Calculations on a free-standing wurtzite (P6_3mc) GaN(0001) slab with 2 cation layers (2×2 cell, with 1 × (N³⁻ added on the positive face and N³⁻ taken off on the negative face) per 35 Å² cell, faces named by its polarization as cut) with PBEsol on r²SCAN+rVV10 geometries (remark: not checked against measurements; the film left that phase as it relaxed, and what it became depends on the search; the phase may yet survive in DFT) yield a surface excess energy per unit area relative to the parent crystal, averaged over both sides of 2.245 J/m^2, an energy referenced to the bulk hexagonal wurtzite (P63mc) crystal of 1230.6 meV per cation and a vacuum level of the positively polarized surface relative to the negatively polarized surface of -0.35 eV.
With ωB97M-V/SMD//B3LYP-D4, we obtain for wet-chemical oxidation of the Ge-H bond in Ge(GeH3)3-H (cluster model for Ge) with an aqueous H2O2 solution (one-step oxidation, [etchant] = 1 M, 3 extra explicit H2O) (remark: this method missed its lab check; probably too high, as this functional overestimates saddles with a long O-O bond) an electronic energy of the transition state relative to the separated reactants (Ge-O forms, H-O forms, Ge-H breaks, O-O breaks and 4 H transfers) of 109.5 kJ/mol.
With DFT (LDA), we obtain for Ca and Ta co-doped wurtzite GaN (4.17% and 2.08% of cation sites, respectively) (zero stress, one Ga45Ca2TaN48 special quasirandom structure (SQS), single-domain) (remark: not checked against measurements) an e33 of 0.90 C m⁻², an e31 of -0.46 C m⁻², an e15 of -0.32 C m⁻² and a piezoelectric stress constant e31,f of a clamped thin film of -0.73 C m⁻².
With RPBE ΔSCF on r²SCAN+rVV10 geometries, we obtain for a C atom (bonded to H, C and 2 Co, and to Ir of the surface) of intact adsorbed dicobalt hexacarbonyl tert-butylacetylene on p(2×2)-O/Ir(111) (0.25 ML, fcc hollow) (θ = 0.98 nm⁻²) (remark: its lab check passed, but had no case like this; at best metastable, as a reacted form is lower) a C 1s BE (vs. E_F, one-point calibration to experiment) of 284.37 eV.
With transition-state theory on r²SCAN+rVV10, we obtain for the reaction MoO2Cl2 → MoO2Cl* + Cl* at a full inhibitor layer of ethanol (bound by EtOH + OH* → C2H5O* + H2O; 5.9 per nm²) on OH-terminated amorphous HfO2 (6.7 OH nm⁻²) (10 Pa gas pressure, 1.19 nm² cell) (remark: not checked against measurements; one patch of a glass that a learned potential made; with estimated vibrations) a log10 of the forward prefactor in s⁻¹ at 400 °C, with the adsorbed state as the initial state of 11.7 and a decadic logarithm of the rate coefficient in s⁻¹ for reaction out of the adsorbed state at 400 °C of 4.9.
Calculations on the aqueous conversion of [MoO2(C6H5O)(OH)(H2O)2] (distorted octahedral, singlet, ligand bound by 1 phenolic O) to [MoO2(C6H6O)(OH)2] (trigonal bipyramidal, singlet, ligand bound by 1 phenolic OH) (balanced by liquid water; ligand, in any protonation state: phenolate) with PBE0-D3(BJ)/SMD//B3LYP-D4 with no outer waters (remark: not checked against measurements) yield a standard Gibbs free energy change at 25 °C of 2.2 kJ mol⁻¹.
With LAK on r²SCAN geometries, we obtain for a Zn atom (bonded to 5 O; 3.81 Å from the defect) at an O vacancy (charge 0; the missing O was bonded to 2 In, 1 Ga and 1 Zn; nearest metals Ga at 1.4 Å, In at 2.0 Å, Zn at 2.5 Å, In at 2.7 Å and Zn at 3.2 Å) in non-crystalline InGaZnO4 (remark: such values missed their lab check; a learned potential made the glass) a ⁶⁷Zn C_Q of 41.2 MHz.
With DFT-r2SCAN, we obtain for tetragonal (P42/nmc) HfO2 doped with 50 at.% Zr (cation basis) (stress-free, Hf16Zr16O64 SQS supercell, one configuration) (remark: the same calculation in r2SCAN+rVV10 missed its lab check) an E − E_Pca2_1 of 56.3 meV per formula unit.
Calculations on the gas-phase ion-pair formation e⁻ + Ge(O)H2 → GeH2⁺ (as loosely held pieces) + O⁻ + e⁻ with r²SCAN-D4//ωB97X-D3(BJ) (remark: not checked against measurements) yield a thermodynamic energy threshold E_thr at 0 K of 12.11 eV.
With ωB97M-V//r²SCAN+rVV10, we obtain for the reaction H2O(g) → OH* + H* (dissociative adsorption; OH goes to the Al atom and H to the N atom) at two top atoms that surface each other across a trough (bare Al and bare N) on AlN(10-10) surface without adsorbates (A = 1.23 nm² per surface cell) (remark: not checked against measurements) a reaction energy ΔE, separated reactants → product of -2.82 eV.
Calculations on hexagonal wurtzite ZnO (coherently strained (0001) film, 0% biaxial, one polarization domain) with DFT-PBEsol (remark: not checked against measurements) yield an e33 of 1.24 C m⁻², an e31 of -0.65 C m⁻², an e15 of -0.50 C m⁻² and a piezoelectric stress constant e31,f of a clamped thin film of -1.28 C m⁻².
Calculations on the reaction CHC* → CH* + C* on Rh(211) with harmonic transition-state theory on RPBE//rev-vdW-DF2 yield a base-10 logarithm of the forward reaction rate constant in s⁻¹ at 200 °C of -2.1, a base-10 logarithm of the forward reaction rate constant in s⁻¹ at 300 °C of 0.6, a base-10 logarithm of the forward reaction rate constant in s⁻¹ at 400 °C of 2.5 and a base-10 logarithm of the per-site reverse rate constant in s⁻¹ at 300 °C and unit coverages of 0.8.
With HSE06 ΔSCF on r²SCAN+rVV10 geometries, we obtain for a C atom (in C2H4O2; bonded to 2 O and C, and to C of the surface) of reacted acetic acid (turned into C3H7O2 (with CH3 from the slab, on Si)) on amorphous SiO2 with 2.1 OSiMe3 and 2.1 OH per nm² (θ = 0.69 nm⁻²) (remark: its lab check passed, but had no case like this; one small patch, and a learned potential made the glass; the surface is metastable, as it has a lower form; other products may be lower) a C 1s binding energy (referenced to the vacuum level of the adsorbate-free surface, calibrated to one measured line) of 292.83 eV.
With r²SCAN + T-matrix and Boltzmann transport, we obtain for an Ir dopant on a Si site in 4H-silicon carbide (4H polytype, Si(h) site, q = +1, no phonon-carrier scattering, directionally averaged) (remark: this method missed its lab check on dopants that give free carriers; the defect's scattering is probably a little low) a defect concentration n_d that lowers κ_L by 10% at 300 K of 1.2e+18 per cm³ and a defect concentration n_d that lowers κ_L by 50% at 300 K of 3.4e+19 per cm³.
With DFT-r2SCAN, we obtain for N_O in amorphous In-Ga-Zn-O (In:Ga:Zn = 1:4:1) (for E_F at the conduction band minimum and ½N2 and ½O2 reservoirs, at the oxygen site formerly bound to gallium at 1.85, 1.91 and 2.01 Å) (remark: a learned potential made the glass; not checked against measurements, and a related check on crystals missed; one site in one model) a formation energy of the defect in the +1 charge state of 4.68 eV and a formation energy of the defect in the -1 charge state of 3.78 eV.
Calculations on CO adsorbed on W(110), with half a layer of O in threefold hollows (2×1) (coverage 0.88 per nm², intact) with RPA@PBEsol//r²SCAN+rVV10 (remark: not checked against measurements) yield an energy of adsorption, negative when adsorption is favorable of -0.84 eV.
Calculations on indium-doped wurtzite GaN (8.33% of cation sites) ((0001) film, ε_xx = ε_yy = +1%, single SQS cell (Ga44In4N48), single ferroelectric domain) with r²SCAN+rVV10 yield a clamped-ion contribution to the piezoelectric constant e33 of -0.83 C m⁻², an e33^int of 1.79 C m⁻² and a clamped-ion elastic constant C33 of 433 GPa.
With RPBE//r²SCAN+rVV10, we obtain for the reaction Ga* + F* + CH4(g) → Ga(CH3)* + HF(g) at a top Ga atom (originally bonded to 5 F) on GaF3(01-12) at its fivefold site (2.01 nm² cell) (remark: not checked against measurements; a state may be metastable) a reaction energy of ligand uptake of 1.68 eV.
Calculations on an O dangling bond (backed by two Hf) near the interface of amorphous HfO2 on monolayer WS2 (1.2 Å into the amorphous HfO2 from interface 1) with HSE06+D3(BJ) (remark: one site in one model; this method missed its lab check) yield an ε(0/-1) − E_VBM (monolayer WS2) of 0.00 eV, a transition level below conduction band of monolayer WS2 (0/-1) of 2.07 eV, a 0/-1 CTL referenced to the VBM of amorphous HfO2 of 1.26 eV and a (0/-1) charge transition level below the CBM of amorphous HfO2 of 4.29 eV.
Calculations on the aqueous cleavage of the Si-O bond of Si(CH3)3-OSiH3 (a cluster model of a low-k organosilicate) by water (helped by NH4⁺) (reactants plus 3 explicit H2O, etchant conc. 1 M, direct non-adduct route) with ωB97M-V/SMD//B3LYP-D4 (remark: this method missed its lab check) yield an electronic energy of the pre-reaction complex with respect to the separated reactants of -31.5 kJ mol⁻¹, an electronic energy of the transition state relative to the separated reactants (Si-O forms, Si-O breaks and H transfer) of 66.5 kJ/mol and an electronic energy of the post-reactive complex measured from the reactants at infinite separation of -20.9 kJ mol⁻¹.
Calculations on the O atom (of those within 4 Å) whose 1s level changes most at an O vacancy (charge +2) in amorphous InZnO_x (In/Zn = 1/2) with r²SCAN ΔSCF (remark: not checked against measurements; a learned potential made the glass; some sites aren't minima in HSE06; some sites include a lasting rearrangement of the glass) yield a dispersion (1 s.d.) of oxygen 1s core-level shifts among 8 sites of 0.15 eV.
With B3LYP-D4/C-PCM, we obtain for the seventh intermediate in the aqueous cleavage of the Si-N bond of Si(NH2)2(OH)-NHSiH3 (a cluster model of silicon nitride) by water (helped by H3PO4) (3 further explicit waters, etchant at 1 mol/L, associative path; at this point: adduct) a Si–N(leaving group) distance of 1.960 Å.
Calculations on the gas-phase dissociative electron attachment e⁻ + Si(OEt)2 → Si(OEt) + OEt⁻ with PBE0-D3(BJ)//ωB97X-D3(BJ) (remark: not checked against measurements) yield a thermodynamic energy threshold E_thr at 0 K of 3.04 eV.
With DFT-HSE06, we obtain for Cd_Ga in free-standing monolayer GaS a ground-state charge for electron chemical potential at midgap of -1 e, a maximum stable defect charge q_max of 1 e and a stable charge state, min. of -1 e.